DFT results

Q: What does PBE0 give for the V_Y-V_O associate in cubic Y2O3 (space group Ia-3) (remark: the host may rearrange around v_O–v_Y(+3); the host may rearrange around v_Y(+1))?
A: The binding energy for V_O^{2+} + V_Y^{+} → (V_O-V_Y)^{3+} (positive means attraction) is 1.18 eV.

Q: What does hybrid DFT (HSE06) give for the Ti_Hf-F_O associate in zircon-type HfSiO4?
A: The binding energy for p-type limit, EF = Ev (positive means attraction) is 0.20 eV, the binding energy for EF = Ev + Eg/2 (positive means attraction) is 0.67 eV and the binding energy for neutral defects (positive means attraction) is 3.27 eV.

Task: estimate the PBE0 result for the C_O-Al_Zr associate in monoclinic ZrO2 (remark: the host may rearrange around C_O(+4)).
Answer: binding energy for Al_Zr^{-} + C_O^{4+} → (Al_Zr-C_O)^{3+} (positive means attraction) 3.20 eV

Q: What does PBE0 give for the Y_Ge-Hf_Ge associate in α-quartz GeO2 (space group P3_121) (remark: Hf_Ge–Y_Ge(0) is lower with its parts further apart; Y_Ge can rearrange into a lower defect)?
A: The binding energy for Hf_Ge^{0} + Y_Ge^{0} → (Hf_Ge-Y_Ge)^{0} (positive means attraction) is 0.20 eV.

Task: estimate the DFT (r2SCAN) result for the Ta_Hf-Mg_Hf associate in ferroelectric orthorhombic HfO2.
Answer: binding energy for Mg_Hf^{2-} + Ta_Hf^{+} → (Mg_Hf-Ta_Hf)^{-} (positive means attraction) 0.48 eV and binding energy for Mg_Hf^{2-} + Ta_Hf^{0} → (Mg_Hf-Ta_Hf)^{2-} (positive means attraction) 0.16 eV

Task: estimate the DFT (r2SCAN) result for the Mg_Zn-In_Zn associate in ZnO.
Answer: binding energy for In_Zn^{+} + Mg_Zn^{0} → (In_Zn-Mg_Zn)^{+} (positive means attraction) -0.01 eV

Q: What does DFT (r2SCAN) give for the H_i-Mg_Si associate in α-quartz SiO2 (space group P3_221) (remark: the host may rearrange around Mg_Si–H_i(+1); the host may rearrange around Mg_Si(0))?
A: The binding energy for Mg_Si^{0} + H_i^{+} → (Mg_Si-H_i)^{+} (positive means attraction) is 1.45 eV.

Task: estimate the DFT (r2SCAN) result for the V_Cd-Cl_Te associate in CdTe.
Answer: binding energy for Cl_Te^{+} + V_Cd^{2-} → (Cl_Te-V_Cd)^{-} (positive means attraction) 1.02 eV